Computed values

When VMnC (I$\bar{4}$m2, No. 119) is calculated with DFT-PBEsol, the mean atomic volume is 10.0 Å3/atom.

We ran rSCAN on SiGe (Imm2) and found that its mean atomic volume is 21.4 Å3/atom.